DFT results

H2 adsorbate on ruthenium (0001) with ethylbenzene preadsorbed at an areal density of 1.3 nm⁻², 1.59 nm² cell, PhEt: ethylbenzene / RPBE//rev-vdW-DF2 (remark: the same calculation in rev-vdW-DF2 missed its lab check on clean surfaces; it may split as it lands; the clean surface's cell may differ in width) / ΔΔE_ads vs. clean surface (positive = weaker binding) 0.04 eV
O atom adsorbed on Mo(110) at a (CH3)3CN precoverage of 2.9 nm⁻², 1.75 nm² of surface per periodic cell / RPBE//rev-vdW-DF2 (remark: the same calculation in rev-vdW-DF2 missed its lab check on clean surfaces; the clean surface's cell may differ in width) / ΔΔE_ads vs. clean surface (positive = weaker binding) 0.02 eV